Computed values

1. TbB2 in P6/mmm: r²SCAN (remark: 4f moments left out) magnetization M 0.00 μB/atom
2. lithium tungsten nitride (LiWN2) in P63/mmc, no. 194: r²SCAN magnetization M 0.13 μB/atom